Simulation summary

| Crystal | System | Theory | Remark | Lower limit of the common logarithm of the Cu(111)-to-SiO$_{2}$ uptake-rate ratio at 150 °C | Lower limit of the common logarithm of the Cu(111)-to-SiO$_{2}$ uptake-rate ratio at 250 °C | Upper limit of log10 of the uptake rate on Cu(111) over that on SiO$_{2}$ at 150 °C | Upper limit of log10 of the uptake rate on Cu(111) over that on SiO$_{2}$ at 250 °C |
|---|---|---|---|---|---|---|---|
| bare Cu(111) as against amorphous SiO$_{2}$ with 4.1 × 10¹⁴ OH/cm² | initial uptake of methoxo(methyl)bis(methylcyclopentadienyl)hafnium after the inhibitor (dimethylamino)trimethylsilane (100 Pa; a full layer wherever it stays), precursor at 10 Pa | transition-state theory on rev-vdW-DF2//r²SCAN+rVV10 (no better than guessing on published processes) | this method missed its lab check on sticking probabilities; first steps on ideal surfaces, not a film's selectivity; one patch of a glass that a learned potential made; the limits are for a further step that takes 1 s or no time; the reference surface relaxed to a lower form; the slab has a lower form; this approach missed its lab check on selectivity; uptake on Cu(111) may be too high; uptake on SiO2 is rough | 29.7 | 24.3 | 38.0 | 31.0 |